According to PET-OMat-S (machine-learned potential), rhombohedral ZrCu₃NiGa intermetallic (R3m) (remark: doubtful: the cell and its end members may not have kept one structure) has an enthalpy of mixing ΔH_mix from the F4̄3m end members ZrNi₄Ga and ZrCu₄Ga of -33.02 meV per atom.
At the HSE06 level, rhombohedral ZrCuNi₃Ga intermetallic (R3m) (remark: doubtful: the cell and its end members may not have kept one structure) shows an enthalpy of mixing ΔH_mix from the F4̄3m end members ZrNi₄Ga and ZrCu₄Ga of -15.56 meV per atom.